{"formula": "a-HfO₂ with a surface OH coverage of 6.7 per nm²", "case": "reaction HfCl4 → HfCl3* + Cl* at a full inhibitor layer of butyl(dimethylamino)dimethylsilane (bound by SiMe2(nBu)(NMe2) + H* → SiC6H15* + C2H7N; 2.5 per nm²), less one molecule per cell,, 1.19 nm² of surface per supercell", "xc": "ωB97M-V//r2SCAN+rVV10", "remark": "not checked against measurements; one patch of a glass that a learned potential made", "energy of the adsorbed products relative to the separated reactants [eV]": -1.47}